With HSE06, we obtain for a neutral V vacancy (8-fold site) in V3Pd2 in I4/mmm (25-atom cell, V-rich) (remark: doubtful: it includes the strain energy of another functional's geometry) a formation energy of 2.86 eV.
Calculations on V_S[0] (site 3 of 5) in trigonal Ti₂Mo₂S₅Te₃ in P3m1, no. 156 (36-atom cell, from the pure elements) with rVV10 yield a formation energy of 1.24 eV.
Calculations on V_Se[0] in tetragonal AgPbSeF in P4/nmm, no. 129 (32-atom cell, from the pure elements) with vdW-DF-cx (remark: doubtful: it includes the strain energy of another functional's geometry) yield a formation energy of 2.18 eV.
Calculations on V_Ca[0] in tetragonal SrCaAg in I4mm, no. 107 (27-atom cell, from the pure elements) with MACE-MPA-0 (machine-learned potential) yield a formation energy of 0.88 eV.
Calculations on V_Br[0] (site 1 of 2) in triclinic InTaOBr₄ in P1, no. 1 (28-atom cell, from the pure elements) with vdW-DF-cx (remark: doubtful: it includes the strain energy of another functional's geometry) yield a formation energy of 3.15 eV.
With r2SCAN, we obtain for Rh_Ru[0] in tetragonal RuRh₂Pt in I4̄m2, no. 119 (32-atom cell, from the pure elements) a formation energy of -0.17 eV.
With HSE06, we obtain for V_Sb[0] (site 4 of 5) in triclinic In₃Ga₄As₂Sb₅ in P1, no. 1 (28-atom cell, from the pure elements) (remark: doubtful: it includes the strain energy of another functional's geometry) a formation energy of 2.88 eV.
Calculations on V_S[0] (1-fold site) in monoclinic AlPS₄ in C2/m, no. 12 (48-atom cell, from the pure elements) with r²SCAN+D3(BJ) yield a formation energy of 2.22 eV.
With SevenNet-l3i5 (machine-learned potential), we obtain for V_Ga[0] (site 4 of 4) in monoclinic Ga₄AlP₃As₂ in Cm, no. 8 (30-atom cell, from the pure elements) a formation energy of 2.93 eV.
Calculations on V_Ga[0] (next to 3 As and 1 P) in orthorhombic InGa₅P₃As₃ in Pmm2, no. 25 (24-atom cell, from the pure elements) with LDA (remark: doubtful: it includes the strain energy of another functional's geometry) yield a formation energy of 3.59 eV.
With HSE06, we obtain for Liᵢ[0] in tetragonal RbCl₂F in P4/mmm, no. 123 (32-atom cell, from the pure elements) a formation energy of -2.80 eV.
Calculations on P_Pb[0] in hexagonal KPbP in P6₃mc, no. 186 (24-atom cell, from the pure elements) with vdW-DF2 (remark: doubtful: it includes the strain energy of another functional's geometry) yield a formation energy of 0.48 eV.
With PBEsol, we obtain for Nᵢ[0] in hexagonal ZrWN₂ in P6̄m2, no. 187 (32-atom cell, from the pure elements) a formation energy of -1.16 eV.
With WC, we obtain for a neutral Au vacancy in Cs4AuCuAs2 in C2/m (32-atom cell, from the pure elements) (remark: doubtful: it includes the strain energy of another functional's geometry) a formation energy of 1.41 eV.
Calculations on a neutral Pt vacancy in IrPt3Sb8 in R-3 (24-atom cell, from the pure elements) with rMS-RPBEl (remark: doubtful: it includes the strain energy of another functional's geometry) yield a formation energy of 3.38 eV.
With HSE06, we obtain for Rh_Mg[0] in cubic MgTiIrRh in F4̄3m, no. 216 (32-atom cell, from the pure elements) (remark: doubtful: it includes the strain energy of another functional's geometry) a formation energy of 2.64 eV.
With r2SCAN, we obtain for V_La[0] in tetragonal LaRh₂P₂ in P4/nmm, no. 129 (40-atom cell, from the pure elements) a formation energy of 5.12 eV.
Calculations on Bᵢ[0] in tetragonal TiCu₂Ge in P4/mmm, no. 123 (32-atom cell, from the pure elements) with r²SCAN+D3(BJ)-ATM yield a formation energy of 0.49 eV.
With r²SCAN+SOC, we obtain for Mo_Zn[0] in cubic MoZn₃ in Pm3̄m, no. 221 (32-atom cell, Zn-rich) a formation energy of 1.85 eV.
Calculations on As_P[0] (site 1 of 2) in orthorhombic Al₄P₃As in Pmm2, no. 25 (32-atom cell, from the pure elements) with HSE06 yield a formation energy of 0.23 eV.
With HSE06, we obtain for V_La[0] in rhombohedral La₂ZnCrO₆ in R3̄, no. 148 (40-atom cell, from the pure elements) (remark: doubtful: it includes the strain energy of another functional's geometry) a formation energy of 11.55 eV.
With r²SCAN+rVV10, we obtain for V_Y[0] (site 2 of 3) in rhombohedral Y₆ScGaN₈ in R3̄m, no. 166 (48-atom cell, from the pure elements) a formation energy of 9.74 eV.
With PBEsol, we obtain for V_Se[0] in cubic RuSe₂ in Pa3̄, no. 205 (24-atom cell, Se-rich) a formation energy of 3.97 eV.
Calculations on V_As[0] in tetragonal LaRu₂SiAs in I4mm, no. 107 (25-atom cell, from the pure elements) with HSE06 (remark: doubtful: it includes the strain energy of another functional's geometry) yield a formation energy of 5.21 eV.
With MS0, we obtain for V_Sb[0] (site 6 of 7) in monoclinic InGa₅AlSb₇ in Cm, no. 8 (28-atom cell, from the pure elements) (remark: doubtful: it includes the strain energy of another functional's geometry) a formation energy of 3.06 eV.
Calculations on W_Cr[0] in orthorhombic WCr₂BiO₈ in Cmmm, no. 65 (24-atom cell, from the pure elements) with PBEsol yield a formation energy of -0.36 eV.
With PBEsol, we obtain for Nᵢ[0] in monoclinic ZrPS in C2/m, no. 12 (30-atom cell, from the pure elements) a formation energy of 0.31 eV.
With r2SCAN, we obtain for V_Mg[0] in hexagonal MgPt₂Ga in P6₃/mmc, no. 194 (32-atom cell, from the pure elements) (remark: doubtful) a formation energy of 3.08 eV.
Calculations on V_As[0] in triclinic Pd₈As₂P in P1̄, no. 2 (33-atom cell, from the pure elements) with PET-OMAD-S (machine-learned potential) yield a formation energy of 1.81 eV.
With HSE06, we obtain for Rh_In[0] (site 3 of 3) in tetragonal Ca₂RhIn₈ in P4/mmm, no. 123 (33-atom cell, from the pure elements) (remark: doubtful: it includes the strain energy of another functional's geometry) a formation energy of 0.42 eV.
With PBEsol, we obtain for a neutral Cd-on-Na antisite in Na2CdBr4 in Cmmm (28-atom cell, from the pure elements) a formation energy of 3.09 eV.
Calculations on a neutral H interstitial in Zr3Ni4Ge2Si2 in C2/m (33-atom cell, from the pure elements) with r2SCAN yield a formation energy of 0.69 eV.